According to r2SCAN+rVV10, CaMn2Sb2 [P-3m1, #164] has a gravimetric heat capacity at constant volume (298 K) of 0.304 J g⁻¹ K⁻¹.
At the r2SCAN level, ZnTiSb2O6 [P1, #1] (remark: signs depend on the cell's orientation) shows an electro-optic coefficient r11 of 12.3 pm/V, an electro-optic coefficient r51 of 11.9 pm/V, an electro-optic coefficient r21 of -11.1 pm/V, an electro-optic coefficient r22 of -7.84 pm/V, an electro-optic coefficient r61 of -5.47 pm/V and an electro-optic coefficient r13 of 4.32 pm/V.
According to r2SCAN, MnP-type platinum monogermanide [Pnma, #62] has a vibrational free energy F_vib at T = 50 K of 25 meV atom⁻¹, a vibrational free energy F_vib at T = 100 K of 20 meV atom⁻¹, a vibrational free energy F_vib at T = 200 K of -4 meV atom⁻¹, a vibrational free energy F_vib at T = 298 K of -38 meV atom⁻¹, a vibrational free energy F_vib at T = 600 K of -188 meV atom⁻¹ and a vibrational free energy F_vib at T = 1000 K of -446 meV atom⁻¹.
According to HSE06 + spin-orbit coupling, positive charge carriers (holes) in BaZnSi3O8 [P-1, #2] (remark: The holes are so heavy that they may hop rather than move in bands, which the calculation assumes) has a S (600 K, doping 1e+18 cm⁻³) of 806 μV/K, a S (600 K, doping 1e+19 cm⁻³) of 608 μV/K, a S (600 K, doping 1e+20 cm⁻³) of 409 μV/K and a S (600 K, doping 1e+21 cm⁻³) of 211 μV/K.
According to HSE06 + spin-orbit coupling, conduction-band electrons in YBi(AsO4)2 [I-4m2, #119] has a S (300 K, doping 1e+18 cm⁻³) of -527 μV/K, a S (300 K, doping 1e+19 cm⁻³) of -332 μV/K, a S (300 K, doping 1e+20 cm⁻³) of -154 μV/K and a S (300 K, doping 1e+21 cm⁻³) of -38 μV/K.
According to HSE06 + spin-orbit coupling, positive charge carriers (holes) in lanthanum aluminate [I4/mcm, #140] has a S (300 K, doping 1e+18 cm⁻³) of 712 μV/K, a S (300 K, doping 1e+19 cm⁻³) of 514 μV/K, a S (300 K, doping 1e+20 cm⁻³) of 325 μV/K and a S (300 K, doping 1e+21 cm⁻³) of 160 μV/K.
At the r2SCAN+rVV10 level, Zr3TiS8 [R-3m] (remark: without LO-TO splitting) shows a highest optical phonon frequency at Γ of 338 cm^-1.
Experiment gives BaHI (P4/nmm) a density of 4.8 g/cm³ (PbClF type, 298 K). According to r2SCAN+rVV10, barium hydride iodide [P4/nmm, #129] has an E above hull of 0.0 meV atom⁻¹, an atomisation energy per atom of 3.47 eV/atom, a calculated density of 5.16 g/cm3 and a formation energy with SOC of -1.461 eV/atom.
According to r2SCAN, Pb2Ti4O9F2 [C2/m] (at 300 K) has a phononic part of the thermal conductivity for heat flow along the crystallographic a axis of 1.6 W/(m·K), a lattice thermal conductivity along the b axis of 2.9 W/(m·K) and a lattice thermal conductivity κ_l in the c direction of 1.6 W/(m·K).
At the r2SCAN level, KYSiS4 [P21, #4] shows a stiffness matrix element C46 of -0.3 GPa.
At the r2SCAN+U level, SrCo2(PO4)2 [P-1] (at 600 K) shows a frequency at 50% cumulative lattice thermal conductivity for 100 nm grains of 46 cm^-1 and a frequency at 90% cumulative lattice thermal conductivity for 100 nm grains of 142 cm^-1.
At the r2SCAN+rVV10 level, CrSnSe3 [P21/m, #11] (remark: may be too low, without LO-TO splitting) shows a frequency of the highest phonon mode of 265 cm^-1.